Computed values

Crystal	Space group	Case	Method	Remark	Result
first transition state in the aqueous cleavage of the Si-N bond of Si(NH2)F2-N(SiH3)2 (a cluster model of silicon nitride) by F⁻ with NH4⁺	-	3 further explicit waters, etchant at 1 mol/L, its parts already together, associative path; at this point: Si-F forms	ωB97M-V/SMD//B3LYP-D4	the vibrations don't confirm a saddle	Wiberg index of the scissile Si–N bond to the leaving group 0.80; q_IAO(central Si) 1.95 e; IAO partial charge of the leaving nitrogen atom -1.34 e
rutile SnO2	P42/mnm	Y on Sn's site, charge +1, spin 1, about C2v symmetry, nucleus: Sn with 6 O at 2.06 to 2.07 Å, 3.7 Å from the atom with the most spin, mean of 2 alike	r²SCAN on HSE06 geometries	-	∫(ρ↑ − ρ↓) dV over the atom's Voronoi cell -0.001 electrons
non-crystalline In-Zn oxide of metal composition In:Zn = 1:1	-	Zn atom (with a share of the trapped electrons; neighbours O at 1.95, 1.98 and 2.06 Å; nearest metal In at 2.75 Å; 2.77 Å from the defect) at interstitial H (charge -1; as a hydroxyl; nearest metals Zn at 2.4 Å, Zn at 2.5 Å, Zn at 2.8 Å, Zn at 2.8 Å and Zn at 2.8 Å)	r2SCAN	such values missed their lab check; a learned potential made the glass; it may ionize in a larger cell; metals trap two of the electrons, and in HSE06 such forms are almost never as stable as charge +1	⁶⁷Zn quadrupolar coupling constant C_Q 28.8 MHz; EFG asymmetry parameter η 0.14
gaseous CoI(CO)3	-	name: tricarbonyliodocobalt	binary-encounter-Bethe (BEB) theory on G0W0 levels//ωB97X-D3(BJ)	not checked against measurements; a ground state's spin is unsure	kiz (Maxwellian, Te = 2 eV) 8.4e-16 m³/s; kiz (Maxwellian, Te = 3 eV) 5.2e-15 m³/s; kiz (Maxwellian, Te = 5 eV) 2.7e-14 m³/s; kiz (Maxwellian, Te = 10 eV) 1.2e-13 m³/s
amorphous In-Zn oxide (In:Zn = 1:5)	-	O atom (bonded to 2 In and 2 Zn; 2.97 Å from the defect) at an O vacancy holding two H (charge +2; as one H on metal and a hydroxyl; the missing O was bonded to 4 Zn; nearest metals Zn at 1.9 Å, Zn at 2.0 Å, Zn at 2.2 Å, Zn at 2.4 Å and Zn at 2.7 Å)	r2SCAN	such values missed their lab check; a learned potential made the glass	¹⁷O quadrupole coupling constant (C_Q) 2.69 MHz; EFG asymmetry parameter η 0.56
Cl-doped MgZnO2 (Pmc2₁), 6.25% Cl_O, 2.6×10²¹ cm⁻³	-	ordered alloy, periodic array of neutral dopants, site beside 2 Mg and 2 Zn, at the undoped r2SCAN lattice, site symmetry m, no spin-orbit coupling	HSE06 on r²SCAN geometries	not checked against measurements; another form is close in energy, and other methods may prefer it	Fermi energy measured from the bottom of the conduction band in the dopant-free host with as many added electrons and a uniform neutralizing background 1.692 eV
zinc telluride (ZnTe)	F-43m	H_i center, net charge -1 e	HSE06	-	dNN(H–Zn) 1.73 Å; d(H–Zn) for the 2nd closest Zn atom 1.74 Å; H–Zn distance (3rd to 4th nearest Zn atoms) 2.82 Å; shortest H–Te distance around H (×2) 3.14 Å; H–Te distance (3rd to 4th nearest Te atoms) 3.16 Å; interatomic distance r(H–Te) to the 5th closest Te atom 3.16 Å
ZrSiO4	I41/amd	interstitial Ti	r²SCAN with HSE06 band edges	a lower state may be missing; an unsure finite-size correction; such peaks were too low in GaN	emission peak energy for radiative hole capture in charge state +2 2.37 eV